DFT results

| compound | method | electron barrier from the first layer into the second layer [eV] | hole barrier from the first layer into the second layer [eV] | theoretical bandgap of the first layer [eV] | theoretical bandgap of the second layer [eV] |
|---|---|---|---|---|---|
| Si0.4375Ge0.5625/Si on Si(001) | HSE06 + SOC | -0.196 | 0.586 | 0.733 | 1.12 |
| InAs0.875Sb0.125/AlAs0.5Sb0.5 on GaSb(001) | HSE06 + SOC | 1.05 | 0.133 | 0.135 | 1.32 |
| GaAs0.5Sb0.5/AlAs on In0.0125Al0.9875As(110) | HSE06 + SOC | 0.0540 | 1.24 | 0.701 | 1.99 |
| AlP/Al0.1875Ga0.8125As on GaAs(001) | HSE06 + SOC | 0.465 | -0.817 | 1.89 | 1.53 |